Ta2TiNb12 (I4/m) | r2SCAN meta-GGA | average volume per atom 17.9 Å^3/atom
Ba2Au6Tl5In (Pm) | r2SCAN meta-GGA | calculated E$_{g}$ 0.00 eV
BaCu$_{2}$GaS$_{4}$ (100) surface (I-42m, tetragonal), 9.5-Å-thick slab | HSE06 hybrid DFT (remark: doubtful: it includes the strain energy of another functional's geometry) | surface formation energy 0.32 J m⁻²
AlBaPdZn (R3m, rhombohedral), neutral Pd-on-Zn antisite defect, periodic cell with 32 atoms | MS1 | density of states within about 0.4 eV of the Fermi energy 0.613 states/eV per atom
Sr2Ag2ZrS5 (C2/m), neutral Ag vacancy, 30-atom cell, from the pure elements | r2SCAN meta-GGA | formation energy 0.92 eV
Hf$_{3}$Mg$_{5}$ (110) surface (P4/mmm, tetragonal), 8.8-Å-thick slab | HSEsol (remark: doubtful: it includes the strain energy of another functional's geometry) | surface formation energy 1.29 J m⁻²
AuBa$_{2}$P (110) surface (Fm-3m, cubic), 8.3-Å-thick slab | HSE06 hybrid DFT | calculated E$_{g}$ 0.67 eV
BaLaNO (Pca21) | HISS | calculated E$_{g}$ 2.41 eV
KLiS (100) surface (P4/nmm, tetragonal), 12.8-Å-thick slab | DFT (PBEsol) | calculated E$_{g}$ 2.54 eV
Al$_{3}$MoSc$_{2}$ (R-3m, rhombohedral), neutral Sc monovacancy, supercell size: 24 atoms, reference: pure elements | DFT (PBEsol) | formation energy 3.23 eV
2H-vanadium(IV) selenide (P6$_{3}$/mmc, hexagonal), neutral Se interstitial, periodic cell with 24 atoms | r2SCAN+D3(BJ) | maximum change in position of a host atom 0.258 angstrom
CuPS (Pnma, orthorhombic) | DFT (PBEsol) | density of states within about 0.4 eV of the Fermi energy 0.124 states/eV per atom
barium boride (110) surface (Pm-3m, cubic), 6.0-Å-thick slab | r2SCAN meta-GGA | IP 4.39 eV
Al$_{2}$CuMgPd$_{2}$Y$_{3}$ (010) surface (Amm2, orthorhombic), 18.5-Å-thick slab | rMS-RPBEl | work function Φ 2.74 eV
TaAu5 (C2/m), (100) surface, 17.9 Å film | DFT-LDA | work function Φ 4.72 eV
Ru$_{2}$V$_{3}$W (010) surface (Cmmm, orthorhombic), 12.7-Å-thick slab | HSE06 hybrid DFT | work function Φ 4.91 eV
Ba$_{4}$Li$_{6}$N$_{8}$NbTa (C2, monoclinic) | DFT (PBEsol) | calculated E$_{g}$ 2.46 eV
F$_{8}$Ge$_{2}$Zr (C2/m, monoclinic), 2D sheet, 3L | DFT-LDA | conduction band minimum below the vacuum level 2.96 eV
manganese diantimonide (001) surface (Pa-3, cubic), 9.7-Å-thick slab | HSE06 hybrid DFT | calculated E$_{g}$ 0.00 eV
ordered GaP$_{0.2}$As$_{0.8}$ (I-4m2, tetragonal) | r2SCAN+D3(BJ) | ΔE$_{f}$ -0.46 eV/atom
Na2CdPbO4 (P2/m), neutral Na vacancy (site 1 of 2), 32-atom cell, from the pure elements | DFT (PBEsol) | formation energy 3.89 eV
Cs$_{2}$Pt$_{3}$Te$_{4}$ (Fmmm, orthorhombic), neutral O in an interstitial position, supercell size: 36 atoms, reference: pure elements | r2SCAN+D3(BJ)-ATM (remark: doubtful: it includes the strain energy of another functional's geometry) | formation energy -0.38 eV
Nb3B4 (C2/m), Cd substituting for Nb (7-fold site), 1 in 15 | r2SCAN meta-GGA | a-axis lattice constant 4.570 angstrom | unit-cell parameter b 14.16 angstrom | unit cell dimension c 3.131 angstrom | ⟨d⟩ from the doped site to its 7 NNs 2.511 angstrom | relative variation of the volume per atom 0.747 %
Nb2Ir9Rh (P4/mmm), neutral Rh vacancy, 48-atom cell | r2SCAN meta-GGA | density of states within about 0.4 eV of the Fermi energy 0.732 states/eV per atom